- orthorhombic Y$_3$AlN$_4$ (Cmmm, No. 65), Immm configuration, 42% heteroatomic pairs: PBEsol ρ 5.577 g/cc, mean distance to the closest neighbouring atom 2.302 Å, length of lattice vector a 6.597 Å, b-axis lattice constant 9.529 Å, c-axis length 3.313 Å
- ScGaAl2N4 (Cm): AM05 CBM effective mass 0.29 m0